First-principles data

According to HSE06, mercury aluminum gallium selenide (Hg₂Al₃GaSe₄) (Cm) (remark: doubtful: it includes the strain energy of another functional's geometry) has an energy of mixing from HgGa2Se2 and HgAl2Se2 in the C2/m structure of -4.595 meV/atom.